First-principles data

C₁₁H₁₁N₃ [C2] by r2SCAN + spin-orbit coupling → r2SCAN band gap with spin-orbit coupling 2.18 eV
Ga₄Cu₂La₃ [C2/m] by r2SCAN → Ga 4s orbital occupancy per atom 1.2, DOS-weighted average of E − EF over occupied Ga 4s states -6.05 eV, Ga 4p orbital occupancy per atom 2.3, DOS-weighted average of E − EF over occupied Ga 4p states -1.79 eV
AlIrFeMn [F-43m] by r2SCAN → average Bader charge of Mn 0.71 e, average Bader charge of Fe -0.20 e, average Bader charge of Ir -2.50 e, average Bader charge of Al 1.99 e
C₇H₅NOS [P-1] by r2SCAN+rVV10 → calculated Eg 2.91 eV